According to optB86b-vdW, AbA AbA WSSe bilayer, upper layer S-W-Se and lower layer Se-W-S (bottom to top) (at -4% biaxial strain, sites lettered from the bottom, anions in capitals) (remark: not checked against measurements; sensitive to the choice of valence shells) has a total energy minus that of the AbA BcB stacking sequence of 62.08 meV per unit cell and a distance from the top atomic plane of the lower layer to the bottom atomic plane of the upper layer of 3.639 Å. At the r2SCAN+rVV10 level, a bilayer of H-MoSeTe (Se-Mo-Te from the bottom) on H-MoSeTe (Te-Mo-Se from the bottom) in AbA AbA stacking (sites lettered from the bottom, anions in capitals) (remark: not checked against measurements) shows a total energy minus that of the AbA BcB stacking sequence of 85.66 meV per unit cell and a distance from the top atomic plane of the lower layer to the bottom atomic plane of the upper layer of 3.844 Å. At the DFT-LDA level, a parallel bilayer of H-WTe2 midway between AbA BcB and AbA CaC stacking (sites lettered from the bottom, anions in capitals) (remark: not checked against measurements) shows a total energy minus that of the AbA BcB stacking sequence of 24.72 meV per unit cell and a distance from the top atomic plane of the lower layer to the bottom atomic plane of the upper layer of 3.537 Å. According to rev-vdW-DF2, a bilayer of H-WSeTe (Se-W-Te from the bottom) on H-WSeTe (Te-W-Se from the bottom) midway between AbA BcB and AbA CaC stacking (sites lettered from the bottom, anions in capitals) (remark: not checked against measurements; sensitive to the choice of valence shells) has a total energy minus that of the AbA BcB stacking sequence of 19.62 meV per unit cell and a distance from the top atomic plane of the lower layer to the bottom atomic plane of the upper layer of 3.224 Å.